| compound | symmetry | system | theory | average electronic part of the relative permittivity | mean long-wavelength refractive index |
|---|---|---|---|---|---|
| Cs2TeCl4I2 | I4/mmm | at 4.5 GPa | AM05 | 5.494 | 2.344 |